{"compound": "clean (110) facet of W", "system": "reaction Ru(EtCp)2 → C14H17Ru* + H* (by C-H scission; Ru(EtCp)2 = bis(ethylcyclopentadienyl)ruthenium) at a full inhibitor layer of bis(dimethylamino)dimethylsilane (bound by SiMe2(NMe2)2 → SiC4H12N* + C2H6N*; 1.3 per nm²), 1.48 nm² supercell", "method": "r2SCAN+rVV10", "remark": "an unconfirmed saddle; the inhibitors move aside, over an unknown barrier", "Bader charge of the reacting C atom at the transition state [e]": -0.34, "Bader charge of the reacting H atom at the transition state [e]": -0.10}
{"compound": "clean (110) facet of Mo", "system": "reaction Mo(CO)6 → Mo(CO)5* + CO* at a full inhibitor layer of pivalic acid (bound by tBuCOOH → C5H9O* + O* + ½ H2; 2.6 per nm²), less one molecule per cell,, 1.54 nm² supercell", "method": "r2SCAN+rVV10", "Bader charge of the reacting C atom at the transition state [e]": 0.09}
{"compound": "clean (0001) facet of Ru", "system": "reaction HfCp(OMe)3 → C8H13HfO3* + H* (by C-H scission; HfCp(OMe)3 = (cyclopentadienyl)trimethoxohafnium) at a full inhibitor layer of butanethiol (bound by BuSH → C4H9S* + ½ H2; 5.7 per nm²), less one molecule per cell,, 1.57 nm² supercell", "method": "r2SCAN+rVV10", "remark": "an unconfirmed saddle", "Bader charge of the reacting C atom at the transition state [e]": 0.37, "Bader charge of the reacting H atom at the transition state [e]": -0.07}
{"compound": "clean (111) facet of Cu", "system": "reaction Ru(EtCp)2 → C14H17Ru* + H* (by C-H scission; Ru(EtCp)2 = bis(ethylcyclopentadienyl)ruthenium) at a full inhibitor layer of iodoethane (bound by EtI → C2H5* + I*; 2.7 per nm²), less one molecule per cell,, 1.48 nm² supercell", "method": "r2SCAN+rVV10", "remark": "an unconfirmed saddle", "Bader charge of the reacting C atom at the transition state [e]": -0.29, "Bader charge of the reacting H atom at the transition state [e]": -0.03}